DFT results

Compound  Space group  Case  Functional  Remark  Result
Ti2ZrHfSi8  Cm, no. 8  -  PBE  -  lattice parameter a 7.235 angstrom; b-axis length 7.242 angstrom; lattice parameter c 7.320 angstrom; density 5.274 g/cc; average nearest-neighbor distance 2.538 angstrom; cell angle beta (conventional cell) 104.3 deg
Al3GaO6  R3, no. 146  -  PBEsol  -  lattice parameter a 4.835 angstrom; lattice parameter c 13.13 angstrom; density 4.623 g/cc; average nearest-neighbor distance 1.874 angstrom; smallest first-neighbour distance of gallium 1.912 angstrom; longest Ga bond length in the first coordination shell 2.093 angstrom
Hf2S2TeSe  P3m1  +2.4% biaxial strain in the (0001) plane  PBE+D3(BJ)  -  lattice parameter a 3.779 angstrom; lattice parameter c 48.21 angstrom; density 6.995 g/cc; average nearest-neighbor distance 2.630 angstrom; smallest first-neighbour distance of selenium 2.692 angstrom; longest Se bond length in the first coordination shell 2.696 angstrom
MoV2TaSe6  R3, no. 146  -  PBE  doubtful  lattice parameter a 6.337 angstrom; lattice parameter c 17.61 angstrom; density 6.937 g/cc; average nearest-neighbor distance 2.550 angstrom; smallest first-neighbour distance of vanadium 2.533 angstrom; longest V bond length in the first coordination shell 2.896 angstrom